Calculated properties

When a slab of Pca2_1 Hf0.5Zr0.5O2(001) in contact on both sides with the Si face of short-circuited CoSi2(001) electrodes (8 cation planes thick, ordered alloy, fluorite-type CoSi2 strained to fit the film, abrupt single-domain model, polarization counted from cubic fluorite, with 1/2 O added for each outermost cation at its top interface, polarized away from the top interface) is calculated with LDA on r²SCAN+rVV10 geometries (remark: not checked against measurements; the electrode is strained by up to 5.1%), the shift in the top-electrode electron injection barrier, referenced to the stoichiometric interface is 0.91 eV.

When a wurtzite Al0.67Sc0.33N(0001) capacitor with Ru(0001) electrodes under short-circuit boundary conditions (8 cation planes thick, ordered alloy with zigzag chains of the rarer cation, hcp Ru strained to fit the film, abrupt single-domain model, with 1/3 N added for each outermost cation at its top interface, polarized toward the top interface) is calculated with RPBE on r²SCAN+rVV10 geometries (remark: not checked against measurements), the shift in the top-electrode electron injection barrier, referenced to the stoichiometric interface is 0.14 eV.

We ran PBEsol on r²SCAN+rVV10 geometries on the short-circuited TiN(111)/wz-Al0.67Sc0.33N(0001)/TiN(111) heterostructure with each electrode terminated by its Ti plane (8 cation planes thick, ordered alloy with zigzag chains of the rarer cation, rock-salt TiN strained to fit the film, abrupt single-domain model, with Sc in place of all the outermost cations at its top interface, polarized toward the top interface) (remark: not checked against measurements; the electrode is strained by up to 5.6%) and found that its shift in the top-electrode electron injection barrier, referenced to the stoichiometric interface is -0.34 eV.

We ran r²SCAN+rVV10 on a ferroelectric o-phase (Pca21) Hf0.5Zr0.5O2 (001) layer between two grounded Mo (110) contacts (8 cation planes thick, ordered alloy, bcc Mo strained to fit the film, abrupt single-domain model, polarization counted from cubic fluorite, with Ta in place of all the outermost cations and 1/2 O added for each outermost cation at its top interface, polarized toward the top interface) (remark: not checked against measurements) and found that its shift in the top-electrode electron injection barrier, referenced to the stoichiometric interface is -0.14 eV.

We ran TASK on r²SCAN+rVV10 geometries on a short-circuited metal-ferroelectric-metal capacitor with (001)-oriented Pca21 Hf0.5Zr0.5O2 and RuAl(110) electrodes (8 cation planes thick, ordered alloy, CsCl-type RuAl strained to fit the film, abrupt single-domain model, polarization counted from cubic fluorite, with 1/2 O added for each outermost cation at its top interface, polarized toward the top interface) (remark: not checked against measurements) and found that its shift in the top-electrode electron injection barrier, referenced to the stoichiometric interface is -0.08 eV.

When a ferroelectric o-phase (Pca21) ZrO2 (001) layer between two grounded Mo (110) contacts (8 cation planes thick, bcc Mo strained to fit the film, abrupt single-domain model, polarization counted from cubic fluorite, with 1/2 N added for each outermost cation at its top interface, polarized away from the top interface) is calculated with r²SCAN+rVV10 (remark: not checked against measurements), the shift in the top-electrode electron injection barrier, referenced to the stoichiometric interface is 0.10 eV.

When a metal-ferroelectric-metal stack of (111)-oriented Pca2_1 Hf0.5Zr0.5O2 and Ir(111) electrodes at zero bias (6 cation planes thick, ordered alloy, fcc Ir strained to fit the film, abrupt single-domain model, polarization counted from cubic fluorite, with 1/2 N added for each outermost cation at its top interface, polarized toward the top interface) is calculated with LDA on r²SCAN+rVV10 geometries (remark: not checked against measurements), the shift in the top-electrode electron injection barrier, referenced to the stoichiometric interface is 0.03 eV.

We ran PBEsol on r²SCAN+rVV10 geometries on a ferroelectric o-phase (Pca21) HfO2 (001) layer between two grounded Mo (110) contacts (8 cation planes thick, bcc Mo strained to fit the film, abrupt single-domain model, polarization counted from cubic fluorite, with 1/2 H added for each outermost cation at its top interface, polarized toward the top interface) (remark: not checked against measurements) and found that its shift in the top-electrode electron injection barrier, referenced to the stoichiometric interface is -0.11 eV.

When a shorted capacitor of polar (Pca21) Hf0.5Zr0.5O2 (001) between W(110) electrodes (8 cation planes thick, ordered alloy, bcc W strained to fit the film, abrupt single-domain model, polarization counted from cubic fluorite, with Mo in place of all the outermost cations and 1 O added for each outermost cation at its top interface, polarized toward the top interface) is calculated with PBEsol on r²SCAN+rVV10 geometries (remark: not checked against measurements), the shift in the top-electrode electron injection barrier, referenced to the stoichiometric interface is 0.14 eV.

When a shorted capacitor of polar (Pca21) Hf0.5Zr0.5O2 (001) between O-ended RuO2(100) electrodes (8 cation planes thick, ordered alloy, rutile RuO2 strained to fit the film, abrupt single-domain model, polarization counted from cubic fluorite, with 1 O added for each outermost cation at its top interface, polarized toward the top interface) is calculated with TASK on r²SCAN+rVV10 geometries (remark: not checked against measurements; carriers spilled into the film in r2SCAN+rVV10, so barriers and fields reflect a pinned band edge, not the interface; sensitive to spin in the reference capacitor; the reference film became distorted at an interface), the shift in the top-electrode electron injection barrier, referenced to the stoichiometric interface is 3.34 eV.

When a shorted capacitor of polar (Pca21) ZrO2 (111) between Ru(0001) electrodes (6 cation planes thick, hcp Ru strained to fit the film, abrupt single-domain model, polarization counted from cubic fluorite, with 1 O removed for each outermost cation at its top interface, polarized away from the top interface) is calculated with PBEsol on r²SCAN+rVV10 geometries (remark: not checked against measurements), the shift in the top-electrode electron injection barrier, referenced to the stoichiometric interface is -0.20 eV.

When a ferroelectric o-phase (Pca21) Hf0.5Zr0.5O2 (111) layer between two grounded Ru (0001) contacts (6 cation planes thick, ordered alloy, hcp Ru strained to fit the film, abrupt single-domain model, polarization counted from cubic fluorite, with Zn in place of all the outermost cations and 1 O removed for each outermost cation at its top interface, polarized away from the top interface) is calculated with RPBE on r²SCAN+rVV10 geometries (remark: not checked against measurements), the shift in the top-electrode electron injection barrier, referenced to the stoichiometric interface is 1.06 eV.

When the Mo(110)/w-Al0.67Sc0.33N(0001)/Mo(110) capacitor in short circuit (8 cation planes thick, ordered alloy with zigzag chains of the rarer cation, bcc Mo strained to fit the film, single domain, with Y in place of all the outermost cations at its top interface, polarized away from the top interface) is calculated with RPBE on r²SCAN+rVV10 geometries (remark: not checked against measurements; carriers spilled into the film in r2SCAN+rVV10, so barriers and fields reflect a pinned band edge, not the interface), the shift in the top-electrode electron injection barrier, referenced to the stoichiometric interface is -1.32 eV.

We ran LDA on r²SCAN+rVV10 geometries on a shorted FeCAP made of (001)-oriented Pca21 Hf0.5Zr0.5O2 and (111)-oriented, titanium-terminated TiN electrodes (8 cation planes thick, ordered alloy, rock-salt TiN strained to fit the film, abrupt single-domain model, polarization counted from cubic fluorite, with Zr in place of all the outermost cations at its top interface, polarized toward the top interface) (remark: not checked against measurements; a band edge may be pinned at the Fermi level; electrons in the film probably pin an interface's barrier; the reference film became distorted at an interface) and found that its shift in the top-electrode electron injection barrier, referenced to the stoichiometric interface is 0.01 eV.